Formula	Space group	System	Method	Result	experimental value
B2 AuCs	-	-	r²SCAN	net magnetic moment μ 0.00 μB/atom	-
NdZn2	Imma	-	r²SCAN	enthalpy of formation -0.41 eV per atom	-
ILi	No. 194	-	HSE06	calculated VBM–CBM gap 5.37 eV	ILi (NaCl structure, Fm-3m): band gap = 6.1 eV
K$_3$NaO$_{12}$Tc$_2$W$_2$	No. 122	-	r2SCAN+rVV10	V/N 11.9 Å^3/atom	-
Ge$_3$LaRu$_4$Ta	No. 107	-	r²SCAN	calculated density 10.29 g cm⁻³; atomization energy per atom 6.02 eV per atom; density of states at the Fermi energy 0.47 per eV per atom	-
O'3-NaNiO2	C2/m	double counting: following, kelvin: 600	PBEsol+DMFT at 600 K	magnetic-ion contribution to the states at the poorer edge of that gap 0.0 %	-
MgMnS2	R-3m	-	r²SCAN	maximum local magnetic moment 4.38 Bohr magnetons; magnetization 0.00 T; FM stabilisation energy against the most favourable competing order -25 meV per magnetic atom	-
LiClO4	Pnma	-	r2SCAN0	calculated VBM–CBM gap 9.93 eV	-
Th$_5$C$_3$H$_4$	No. 71	-	r²SCAN	maximum local magnetic moment 0.05 Bohr magnetons; magnetization 0.05 T; modulus of the electron spin polarization P(E$_F$) 13 %; FM stabilisation energy against the most favourable competing order 4.5 meV per magnetic atom	-
SbAsP2Se6	Cm	-	vdW-DF-cx	energy per unit area required to peel a layer from the bulk 28.8 meV Å⁻²	-
CoF$_{18}$Fe$_5$Li$_3$	No. 150	-	r2SCAN+U	maximum local magnetic moment 4.07 Bohr magnetons; magnetization 0.77 T; FM stabilisation energy against the most favourable competing order -16.1 meV per magnetic atom	-
AlHfF7	P21	-	r²SCAN	enthalpy of formation -3.97 eV per atom	-